[DD-PBE0 on HSE06 geometries] monoclinic HfO2, vanadium replacing Hf, charge +2, spin 1/2, about C1 symmetry, nucleus: O with 1 V at 1.87 Å and 3 Hf at 2.29 to 2.78 Å, 2.44 Å from the atom with the most spin (remark: a lower, rearranged state exists): ¹⁷O A_iso = -20.1 MHz, uniaxial hyperfine constant b of the oxygen-17 nucleus (A∥ = a + 2b) = -16.8 MHz, electric quadrupole interaction constant eQV_zz/h of O-17 = 2.19 MHz, spin density integrated over the atom's Voronoi cell = 0.103 electrons